A neutral Sn vacancy (next to 4 Si) in SnGe2Si4 [Imm2] (28-atom cell) was studied in HSE06 (remark: doubtful: a label or description may not fit the structure that was computed), where its theoretical energy of the lowest unoccupied state relative to the highest occupied state equals 0.000 eV.
Within rev-vdW-DF2, neutral Vac_As (site 2 of 5) in monoclinic In₃Ga₃PAs₅ [Pm, #6] (24-atom host supercell) is found to have a theoretical energy of the lowest unoccupied state relative to the highest occupied state of 0.000 eV.